First-principles data

According to DFT-PBEsol, the band of the antisymmetric C-H stretch of CH3 bonded to Si (4 modes per cell) at the reacting site after the step O-H* + SiMe3(OEt) → O-SiMe2(OEt)* + CH4 on (101) surface of α-cristobalite SiO2 with 4.9 Q³ silanols/nm² (supercell cross-section 1.6 nm²) (remark: not checked against measurements; the product may have lower forms) has an IR intensity per cell with the field normal to the surface of 4.1 km/mol.